- SrNiHf7O16 (No. 1): r2SCAN formation energy from the elements -3.48 eV atom⁻¹
- Ruddlesden-Popper Ba2ZrO4: r2SCAN0 formation energy from the elements -3.42 eV atom⁻¹
- Pt15Sc16VO56 (No. 166): r2SCAN formation energy from the elements -2.21 eV atom⁻¹
- BaHf7AsO16 (No. 1): r2SCAN formation energy from the elements -3.44 eV atom⁻¹
- Ca16Mg7CrBi16 (No. 1): r2SCAN+rVV10 formation energy from the elements -0.86 eV atom⁻¹
- Pd4InAs (No. 62): r2SCAN formation energy from the elements -0.47 eV atom⁻¹
- Ti3AlO (No. 221): r2SCAN formation energy from the elements -1.30 eV atom⁻¹
- Sc2Co3Ge5 (No. 36): r2SCAN formation energy from the elements -0.42 eV atom⁻¹